| crystal | symmetry | case | theory | remark | result |
|---|---|---|---|---|---|
| a-HfO2 with an OH site density of 6.7 sites/nm² | - | reaction O-H* + Hf(MeCp)2Me(OMe) → O-Hf(MeCp)2Me* + MeOH (Hf(MeCp)2Me(OMe) = methoxo(methyl)bis(methylcyclopentadienyl)hafnium) at a full inhibitor layer of bis(dimethylamino)dimethylsilane (bound by SiMe2(NMe2)2 + H* → SiC4H12N* + C2H7N; 1.7 per nm²), cell footprint 1.19 nm², gas pressure set to 10 Pa | transition-state theory on rev-vdW-DF2//r²SCAN+rVV10 | not checked against measurements; a surface atom is drawn up, over an unknown barrier; from a constrained structure, not a true saddle; one patch of a glass that a learned potential made; with estimated vibrations | Arrhenius Ea of the reaction from the adsorbed state at 250 °C 1.95 eV; log10 of the rate constant from the adsorbed state in s⁻¹ at 250 °C -7.9; log10 of the reactive sticking coefficient at 250 °C -22.2 |
| alpha-Al2O3 | R-3c | vacancy on the Al sublattice complexed with C substituting for Al (V_Al–C_Al), charge 0, spin 1, about C1 symmetry, nucleus: O with 3 Al at 1.87 to 1.94 Å, 5.09 Å from the atom with the most spin | r²SCAN on HSE06 geometries | the ground state is unsure | CQ(¹⁷O) -10.8 MHz; net spin within the atom's Voronoi cell 0.676 electrons |
| amorphous In-Ga-Zn-O (In:Ga:Zn = 2:3:1) | - | O atom (bonded to 2 Ga and 1 Zn; 2.68 Å from the defect) at an O vacancy (charge +2; the missing O was bonded to 1 In and 2 Ga; nearest metals Ga at 2.2 Å, In at 2.3 Å, Ga at 2.4 Å, Ga at 3.4 Å and Zn at 3.5 Å) | LAK on r²SCAN geometries | such values missed their lab check; a learned potential made the glass | ¹⁷O quadrupolar coupling constant C_Q 4.45 MHz |
| amorphous InGaZnO4 with a low mass density of 4.75 g cm⁻³ | - | O atom (bonded to 1 In, 1 Ga and 1 Zn; 3.39 Å from the defect) at an O vacancy holding one H (charge +1; as H on metal; the missing O was bonded to 2 Ga and 1 Zn; nearest metals Zn at 2.0 Å, Ga at 2.5 Å, Ga at 3.3 Å, In at 3.6 Å and In at 3.7 Å) | r2SCAN meta-GGA | not checked against measurements; a learned potential made the glass; includes a lasting rearrangement of the glass; without the cell's charged background, about 0.2 eV higher per unit of positive charge; with the core hole its sign may differ | initial-state O 1s core-level binding energy shift relative to the O average in the defect-free film -0.21 eV; O 1s binding energy shift without final-state effects, relative to the same atom in the absence of the defect -0.36 eV |
| MnP-type NiSi | Pnma | Ge on Si's site | RPBE | not checked against measurements | relaxation volume 3.2 Å3; rate of change of formation energy with (001) in-plane biaxial tensile strain -34 meV/%; dE_f/dε (uniaxial stress ∥ [100], tensile ε > 0) -11 meV/% |
| H-free amorphous silicon oxycarbide with 9 at.% C (Si42C10O64 model) | - | one Kr atom, guest in the most stable position of one cell, its centre 3.48 Å from the nearest atom of the empty glass, nearest guest–host pair Kr–O at 3.49 Å | r²SCAN on r²SCAN+rVV10 geometries | not checked against measurements; the glass is a bond-switching model | incorporation energy E_inc (free-gas reference, negative means bound) -0.10 eV |
| diamond cubic Si | Fd-3m | Y on Si's site, net spin 1 μB at charge 0 and 0 μB at charge -1 | HISS | - | configuration-coordinate difference ΔQ between the q = 0 and q = -1 equilibrium geometries 2.35 amu^½ Å; largest atom displacement on changing charge state, 0/-1 0.25 Å |
| two-atom system of uncharged Be and Hg in free space | - | lowest-energy state found, with respect to the isolated atoms | scalar-relativistic MP2 | not checked against measurements | interaction energy at a separation of 0.15 Å 9239.5 eV; interaction energy at a separation of 0.2 Å 5121.6 eV; interaction energy at a separation of 0.3 Å 2090.7 eV; interaction energy at a separation of 0.35 Å 1431.4 eV; interaction energy at a separation of 0.4 Å 1005.1 eV; interaction energy at a separation of 0.45 Å 724.6 eV |